Calculated properties

## CH₃ adsorbed on Ru(101̄5) in the presence of 1.8 preadsorbed ethylbenzene molecules per nm², 1.69 nm² cell, PhEt: ethylbenzene
rev-vdW-DF2 results
shortest C–Ru bond length between adsorbate and surface: 2.27 Å
largest C-H bond length inside the adsorbate: 1.13 Å